{"compound": "ordered Hf0.5Zr0.5O2", "space_group": "Pc, No. 7", "system": "defect pair of a tungsten-for-hafnium substitution and an aluminum-for-hafnium substitution, polar orthorhombic phase, Hf and Zr in alternate (001) planes, charge -1, spin 1, about C1 symmetry, nucleus: O with 1 W at 1.98 Å and 2 Zr at 2.03 to 2.12 Å, 1.98 Å from the atom with the most spin", "method": "DD-PBE0 on HSE06 geometries", "¹⁷O Fermi contact term [MHz]": 1.39, "¹⁷O dipolar hyperfine coupling T (A∥ = a_iso + 2T) [MHz]": -2.75, "¹⁷O quadrupole coupling constant [MHz]": -2.42, "spin-up minus spin-down electron count in the atom's Voronoi cell [electrons]": 0.071}
{"compound": "a free-standing (111) film of 6 cation layers cut from monoclinic (P21/c) ZrO2", "system": "bare, doped with 1 Ti for Zr per 49 Å² cell, dopants in the outermost cation layer", "method": "one-shot HSE06 on r²SCAN+rVV10 orbitals and geometries", "remark": "not checked against measurements; the k-mesh can miss a band edge", "ionization energy of the surface near the dopants [eV]": 8.17, "ionization energy I of the face farther from the dopants [eV]": 7.87, "EA (surface nearest the dopants) [eV]": 2.74, "EA (far face) [eV]": 2.44, "theoretical E_gap (counting any surface states) [eV]": 5.43}
{"compound": "MgCp2 adsorbed on bare hexagonal La2O3(0001)", "system": "not dissociated, surface concentration 0.83E14 cm-2", "method": "r²SCAN+rVV10", "remark": "partly dissociated, with a bond stretched by over 18%", "shortest bond length between an C atom of the adsorbate and an La atom of the surface [angstrom]": 2.90, "shortest bond length between an Mg atom of the adsorbate and an O atom of the surface [angstrom]": 1.90, "largest change in Mg–C bond distance upon adsorption [angstrom]": 2.293, "largest change in C–H bond distance upon adsorption [angstrom]": 0.014, "largest change in d(C–C) from the free to the adsorbed molecule [angstrom]": -0.013}
{"compound": "ScCp2Cl adsorbed on Al/Sc-terminated Al3Sc(111) precovered with 10.3 H per nm²", "system": "cell cross-section 2.03 nm^2", "method": "RPBE//rev-vdW-DF2", "remark": "the same calculation in rev-vdW-DF2 missed its lab check on clean surfaces", "adsorption energy ΔE_ads (exothermic negative) [eV]": 0.15, "adsorption energy difference from the bare surface (positive if weaker) [eV]": 0.32}